DFT results

r²SCAN0 gives Nb4O5 (#87) a density of 7.74 g/cm³ and an energy above competing phases of 383 meV/atom. r²SCAN+rVV10 predicts that Li3GaAl2As2Te2Br2 (#115) has a density of 3.87 g/cm³ and a cohesive energy of 3.46 eV/atom. r²SCAN+U predicts that CaFeGe2O6 (C2/c) has a shear modulus of 42 GPa and a Young's modulus of 111 GPa. HSE06 gives La2ONBr (#119) a calculated band gap of 2.39 eV. r²SCAN gives GaTi4Se4S4 (F-43m) a density of 4.21 g/cm³, an energy above competing phases of 11 meV/atom and a cohesive energy of 4.70 eV/atom. r²SCAN+rVV10 gives Cd14GeTe16 (#25) a magnetic moment of 0.00 μB/atom. r²SCAN+U gives Li3NiFeSc3O8 (#5) a bulk modulus of 140 GPa. HSE06 predicts that Ti3Te2O12 (R-3) has a calculated least direct gap of 4.65 eV, a calculated band gap with spin-orbit coupling of 4.63 eV, a density of 3.49 g/cm³ and an energy above competing phases of -2 meV/atom. r²SCAN predicts that the (201) surface of BaGeAs2O6 (Pa-3) (remark: perhaps lowered by a distortion) has a surface energy of 0.48 J/m2. r²SCAN predicts that Ti2Ir2Au2Al (#139) (remark: the magnetic order is undecided) has a largest atomic moment of 0.50 μB, a magnetisation of 0.00 T, a size of the spin polarisation at Fermi level of 0.00 % and a lead of parallel spins over the best other order of -1 meV per magnetic atom. r²SCAN+rVV10 gives K2GeF6 (#164) a hole self-trapping energy of 1.65 eV, a depth of the self-trapped hole's level of 4.07 eV and a hole hopping barrier of 0.00 eV. HSEsol predicts that In32Sb2Te15S31 (Cm) has a calculated band gap with spin-orbit coupling of 1.19 eV, a density of 4.48 g/cm³ and an energy above competing phases of 52 meV/atom.